DFT results

At the r²SCAN+rVV10 level, C<sub>8</sub>H<sub>2</sub>N<sub>10</sub>O<sub>9</sub> (Fdd2) shows an atomic volume of 11.4 Å³/atom. According to r²SCAN+rVV10, Ag<sub>2</sub>HgSnI<sub>6</sub> (P1) has a ΔE<sub>hull</sub> of 29 meV atom⁻¹, a crystal binding energy relative to isolated atoms of 2.26 eV per atom, a volumetric mass density of 5.86 g/cc and a spin-orbit-corrected formation energy per atom of -0.323 eV per atom. At the DFT-r2SCAN level, NiPdGaAl (F-43m) shows a colour parameter L* of 64, an a* value of 9, a CIELAB b* of -14 and a CIELAB chroma of 16. According to DFT-r2SCAN, Y<sub>5</sub>PS<sub>5</sub> (C2/m) has an atomic volume of 23.3 Å³/atom. According to DFT-r2SCAN, Mg2Pd3Sn (R-3m) has a real dielectric function ε<sub>1</sub>(633 nm) of -11 and an imaginary part of the dielectric constant at a wavelength of 633 nm of 17. At the r²SCAN+rVV10 level, Na<sub>2</sub>Ni<sub>2</sub>NpTe<sub>4</sub> (C2/m) shows an atomic volume of 26.4 Å³/atom. According to DFT-r2SCAN, MgTiNiCu (F-43m) has a Fermi-level density of states of 0.79 per eV per atom. At the r²SCAN+U level, CsRa2Cr2F11 (I4/mmm) shows an abs(m<sub>spin</sub>) on Cr (SOC) of 2.40 Bohr magnetons. At the r²SCAN+rVV10 level, La<sub>6</sub>Sb<sub>5</sub>Se (C2/m) shows a D(E<sub>F</sub>) with spin-orbit interaction of 0.23 per eV per atom. According to DFT-r2SCAN, La<sub>3</sub>Cu<sub>2</sub>Au<sub>3</sub> (Cmcm) has a hyperbolic window width of 0.00 eV and an average imaginary part of the interband relative permittivity (800–2500 nm) of 48. At the DFT-r2SCAN level, Fe<sub>5</sub>B<sub>3</sub> (I4/mcm) shows a magnetic polarization J of 1.88 T and a P(E<sub>F</sub>) of -21 %. At the r²SCAN+rVV10 shifted to the HSE06 gap level, RaPb<sub>5</sub>S<sub>6</sub> (C2/m) shows a computed absorption onset energy minus bandgap of 0.24 eV, a photon energy at which the direct absorption coefficient reaches 10 μm⁻¹ of 2.29 eV, a direct optical absorption coefficient α at λ = 589 nm of 5.4 per μm and an ideal solar cell efficiency for a 0.5 μm thick absorber with direct absorption only of 23.7 %.